tetragonal ScAsS (space group #129) by r2SCAN meta-GGA → ΔHf -1.5 eV per atom